* FeV16Si7O56 [P-1]: DFT (r2SCAN) bulk modulus 36 GPa
* Ba15Cu8ScO24 [P1]: r2SCAN+U density 6.11 g/cm³, energy above competing phases 43 meV/atom
* CuHg2InS4(010) slab [Pmn2_1]: r2SCAN+rVV10 surface energy 0.38 J/m2
* BaNi3Si2(11-20) slab [P6_3/mmc]: RPBE adsorption energy of CO by RPBE -1.73 eV
* C15 CaIr2 [Fd-3m]: DFT (r2SCAN) mean energy of a set of vacancies 1.87 eV
* CaLu2O4 [Pnma], point defect B_{i}: DFT (r2SCAN) binding energy of one added B atom -3.61 eV, volume that one added B atom takes up 11.7 Å³, change of the cell's net moment with one B atom added 1 μB
* CsLuMgTe3 [Cmcm]: DFT (r2SCAN) magnetic moment 0.00 μB/atom
* Cu4Sn [I4/m]: DFT (r2SCAN) formation energy 0.05 eV/atom
* Sc2PdGe [P21/m], (11-2) surface: DFT (r2SCAN) surface energy 1.21 J/m2
* ordered Mg0.25Cd0.75Se [P-43m]: the study of doping limits (r2SCAN+rVV10, against HSE06's band edges) n-type doping limit below the conduction-band bottom -0.63 eV, p-type doping limit above the valence-band top 0.08 eV
* BaMnO4 [Pnma]: r2SCANh (remark: the magnetic order is undecided) magnetic moment 0.17 μB/atom
* Sr2La2MgTi3O12 [P1]: hybrid DFT (HSE06) computed band gap 3.79 eV
* Cs2NiO2 [I4/mmm], gap: HSE06, wavelength: 589, thickness: 500: r2SCAN+U with independent particles and HSE06's gap, at 589 nm refractive index at 589 nm, if that lies below the direct gap 1.80, birefringence at 589 nm, if that lies below the direct gap 0.269
* La2Rh3Si5 [Ibam]: r2SCAN+rVV10 shear modulus 58 GPa, Young's modulus 153 GPa
* TcNi2 [Immm]: DFT (r2SCAN) adsorption energy of H by r2SCAN -0.71 eV, adsorption energy of O by r2SCAN -0.56 eV, adsorption energy of H less that of O by r2SCAN -0.14 eV
* BaTeS3 [Pnma], point defect Zn_{Te}: r2SCAN+rVV10, against HSE06's band edges defect's donor level, below the conduction-band bottom 2.07 eV, defect's acceptor level, above the valence-band top 1.36 eV
* Ti5InAl4 [P4/mmm]: DFT (r2SCAN) shear modulus 71 GPa, Young's modulus 177 GPa
* Hg3BeSe4 [I-42m], point defect Ag_{i}: r2SCAN+rVV10 volume that one added Ag atom takes up 19.7 Å³, change of the cell's net moment with one Ag atom added 0.00 μB
* Bi2GeTe4 [R-3m], point defect Vac_{Te}^{0}, Te-rich regime: r2SCAN+rVV10 formation energy 1.65 eV
* Be16GeSi15As32 [I-4]: r2SCANh computed band gap 1.78 eV
* La3Ge5(100) slab [Fdd2]: DFT (r2SCAN) surface energy 0.87 J/m2
* ZrCuSiAs [P4/nmm], (103) surface: DFT (r2SCAN) work function 4.25 eV
* Ga3Rh(NO2)4(NO3)16(100) slab [P1]: r2SCAN+rVV10 surface energy 0.19 J/m2
* AgAu7 [Fm-3m]: DFT (r2SCAN) formation energy -0.03 eV/atom
* Co3Ga2Al2 [R-3m]: DFT (r2SCAN) shear modulus 79 GPa, Young's modulus 199 GPa
* Ce3Ag4Sn4 [Immm]: DFT (r2SCAN) magnetic moment 0.00 μB/atom
* RbCuZrTe3 [P21/m]: r2SCAN+rVV10 electron effective mass 0.61 m_e
* NaCl-type scandium monobismuthide: r2SCAN+rVV10 formation energy -0.86 eV/atom
* Ga2GeTe [P-4m2]: r2SCAN+rVV10, with faces that a learned potential relaxed and DFT didn't formation energy of a 5 nm particle, from slabs that a learned potential relaxed and DFT didn't -0.054 eV per atom
* YTa3N6 [P2_1/m], point defect Cu_{i}: DFT (r2SCAN) volume that one added Cu atom takes up 14.8 Å³, change of the cell's net moment with one Cu atom added 0.00 μB
* Co5Ir4 [I4/mmm]: DFT (r2SCAN) volume 12.5 Å³/atom
* Cu2GaAlSe2S2 [C2], (001) surface: DFT (r2SCAN) surface energy 0.50 J/m2